Simulation summary

crystal  functional  remark  Young's modulus of elasticity [GPa]  mean nearest-neighbour bond distance [Å]  ΔE_form [eV/atom]  pressure (p) [GPa]
melt-quenched amorphous Si-C (6 at.% C, balance Si, 2.259 g/cm3)  r2SCAN+rVV10  a learned potential made the glass  116  2.329  0.293  -2.7